{"formula": "aqueous W-O scission with HCl as the etching species (WO₂(OH)-OWO₂OH cluster for WO₃)", "case": "extra explicit H2O: 3, etchant: 1 mol/L, preassociated, pathway: metal binds incoming ligand first", "xc": "LC-ωPBE-D3(BJ)/SMD//B3LYP-D4", "remark": "this method missed its lab check; the metal has fewer neighbors than in many solids, so may react far more easily than its film; the metal may hold too few waters; ωB97M-V's barriers on metals are below measured ones; forms with a further bridge, which can be much lower, were left out", "Gibbs energy barrier at 25 °C (largest rise from the reactants or any minimum reached first) [kJ/mol]": 45.7, "log10 of the Eyring rate per bond in s⁻¹ (25 °C, 1 mol/L of preassociated etchant)": 4.8}
{"formula": "c-silicon", "case": "defect pair of a substitutional Bi impurity and a substitutional Bi impurity, total magnetic moment 1 μB for q = +1 and 0 μB for q = 0", "xc": "DFT-r2SCAN", "remark": "one charge is never the lowest (negative U); it has rearranged away from the named sites; the pair isn't bound at some charges", "mass-weighted displacement ΔQ between the charge states (+1/0) [amu^½ Å]": 13.40, "largest displacement of an atom between the charge states (+1/0) [Å]": 0.75}
{"formula": "beta-gallium(III) oxide", "sg": "C2/m, no. 12", "case": "defect pair of a H interstitial defect and a Li atom occupying a Ga lattice site, Ga site surrounded by 4 O atoms averaging 1.84 Å away, m_tot(q = +2) = 1 μB, m_tot(q = +1) = 2 μB", "xc": "DD-r2SCAN", "remark": "the same atoms are lower as another defect", "mass-weighted displacement ΔQ between the charge states (+2/+1) [amu^½ Å]": 4.29, "largest displacement of an atom between the charge states (+2/+1) [Å]": 0.63}
{"formula": "β-Si₃N₄(0001) with 6.0 NH₂ and 6.0 NH per nm² after 4.0 NH₂ per nm² were exchanged for Cl", "case": "one impact of a neutral 25 eV Ar atom, incidence along the surface normal, impact parameter 1.45 Å with respect to Cl at height 0.3 Å and 1.65 Å with respect to H at depth 0.8 Å, surface temperature 0 K, depth counted downward from the top host atom", "xc": "r2SCAN molecular dynamics", "remark": "one trajectory, not a mean", "gain in potential energy (at 41.4 fs) [eV]": 9.28, "gain in potential energy (at 44.1 fs) [eV]": 10.48, "gain in potential energy (at 96 fs) [eV]": 14.94, "gain in potential energy (at 159.1 fs) [eV]": 10.79, "gain in potential energy (at 202.6 fs) [eV]": 9.89, "gain in potential energy (at 262.6 fs) [eV]": 8.01}